First-principles data

Q: What does AM05 give for Mg2ScPd3 [P4/mmm]?
A: The heat of formation is -0.75 eV/atom.

Q: What does PET-OMAD-S+D3(BJ) (machine-learned potential) give for ordered Zn0.25Cd0.5Hg0.25Se [Pmm2]?
A: The heat of formation is -0.41 eV/atom.

Q: What does r2SCAN give for LaNiIn2Si [Imm2]?
A: The heat of formation is -0.42 eV/atom.

Task: estimate the r2SCAN result for Hf2SnBiSb2 [Cm].
Answer: heat of formation -0.30 eV/atom

Task: estimate the SevenNet-l3i5 (machine-learned potential) result for Pt2B [P4/mmm].
Answer: heat of formation 0.02 eV/atom

Q: What does vdW-DF-cx give for BaRh6Si4 [P-6m2]?
A: The heat of formation is -0.83 eV/atom.

Task: estimate the r2SCAN result for Sr5N2S2 [C2/m].
Answer: heat of formation -1.42 eV/atom

Q: What does r2SCAN give for PtCoSi2 [P21]?
A: The heat of formation is -0.35 eV/atom.

Q: What does PBEsol give for Zn2HgSeTe2 [Cm]?
A: The heat of formation is -0.37 eV/atom.

Q: What does PET-MAD-S 1.6 (machine-learned potential) give for ordered TiGa0.2Al0.8 [P4/mmm]?
A: The heat of formation is -0.48 eV/atom.

Task: estimate the SOGGA result for Nb2VB4 [Immm].
Answer: heat of formation -0.83 eV/atom

Q: What does r2SCAN give for CaZn2In [P4/mmm]?
A: The heat of formation is -0.17 eV/atom.

Task: estimate the PBEsol result for Mg4MoTeO10 [Amm2].
Answer: heat of formation -2.16 eV/atom

Q: What does PET-OMat-S (machine-learned potential) give for ordered Cs3AuI0.5Br1.5 [C2]?
A: The heat of formation is -1.35 eV/atom.

Task: estimate the PBEsol result for Hf2Ti2C3 [I4/mmm].
Answer: heat of formation -0.79 eV/atom

Task: estimate the PET-MAD-S 1.6 (machine-learned potential) result for ordered Hf0.25Zr0.75N [Pmmm].
Answer: heat of formation -1.97 eV/atom

Task: estimate the vdW-DF-cx result for Cu2AgAl3O6 [C2/m] (remark: doubtful: it includes the strain energy of another functional's geometry).
Answer: heat of formation -2.13 eV/atom

Q: What does r2SCAN give for Sr2CuN2 [I4/mmm]?
A: The heat of formation is -0.56 eV/atom.

Task: estimate the SevenNet-0 (machine-learned potential) result for TaIrNi [Imm2] (remark: doubtful: it relaxed to a cell whose proportions differ from the given one's by over 8%).
Answer: heat of formation -0.47 eV/atom

Q: What does PET-OMat-S (machine-learned potential) give for Sr8N4Se [F-43m]?
A: The heat of formation is -0.73 eV/atom.

Task: estimate the PET-MAD-S 1.6 (machine-learned potential) result for Au7Sn [Fm-3m].
Answer: heat of formation 0.02 eV/atom

Q: What does MACE-MPA-0 (machine-learned potential) give for InGaAlSb3 [Cc]?
A: The heat of formation is -0.15 eV/atom.

Task: estimate the SevenNet-0 (machine-learned potential) result for K2TiRuO6 [Fm-3m].
Answer: heat of formation -1.82 eV/atom

Task: estimate the WC result for Sr2LuAsO6 [C2/m] (remark: doubtful: it includes the strain energy of another functional's geometry).
Answer: heat of formation -2.67 eV/atom

Q: What does HSE06 give for Ag8B3C [Pm-3m] (remark: doubtful: it includes the strain energy of another functional's geometry)?
A: The heat of formation is 1.11 eV/atom.

Task: estimate the MACE-MPA-0+D3(BJ) (machine-learned potential) result for LuScGe2O7 [C2].
Answer: heat of formation -2.83 eV/atom

Task: estimate the PBEsol result for HgSiSe [Pmn2_1].
Answer: heat of formation 0.00 eV/atom

Task: estimate the PET-OMAD-S (machine-learned potential) result for Bi2Pd [Fm-3m].
Answer: heat of formation -0.27 eV/atom

Task: estimate the r2SCAN result for ZnIn2SnN4 [Pmm2].
Answer: heat of formation -0.03 eV/atom

Q: What does PBEsol give for TiRh2Cu [P4/mmm]?
A: The heat of formation is -0.55 eV/atom.

Q: What does PBEsol give for Cd2HgS3 [P63mc]?
A: The heat of formation is -0.49 eV/atom.

Task: estimate the PBEsol result for ordered MgAuAl0.75Ga0.25 [P-43m].
Answer: heat of formation -0.42 eV/atom